{"compound": "triclinic ordered AgTe0.25S1.75", "space_group": "No. 1", "system": "ε_biax = +2.4% in the (001) plane", "method": "HSE06", "computed band gap [eV]": 2.38}
{"compound": "orthorhombic Zr3Mn3Co3SiGe2", "space_group": "No. 44", "method": "HISS", "computed band gap [eV]": 1.62}
{"compound": "hexagonal SrPdP", "space_group": "No. 194", "method": "optB88-vdW", "energy of formation [eV per atom]": -1.06}
{"compound": "trigonal Cd3HgSTe3", "space_group": "No. 156", "method": "Stillinger-Weber (force field)", "volume [Å³ per atom]": 31.4}
{"compound": "monoclinic CsRb2Ir3Se6", "space_group": "No. 8", "system": "keeping the CsRb2Ir3S6 lattice", "method": "optB88-vdW", "computed band gap [eV]": 1.07}
{"compound": "orthorhombic Mo2MnVPt4", "space_group": "No. 65", "method": "SevenNet-l3i5 (machine-learned potential)", "shear modulus (Hill average) [GPa]": 91.86, "Young's modulus (Hill average) [GPa]": 243.9, "Poisson's ratio (Hill average)": 0.328, "longitudinal speed of sound in a polycrystal [km/s]": 4.876, "transverse speed of sound in a polycrystal [km/s]": 2.469, "elastic Debye temperature [K]": 335.2}
{"compound": "cubic PdCu4Sb", "space_group": "No. 216", "system": "pressure: 8 GPa", "method": "r2SCAN", "remark": "without LO-TO splitting", "top optical phonon [cm⁻¹]": 363}
{"compound": "cubic V2MoRe", "space_group": "No. 216", "method": "mBEEF", "density of states within about 0.2 eV of the Fermi level [states/eV per atom]": 0.476, "mean Fermi velocity [10⁵ m/s]": 5.962}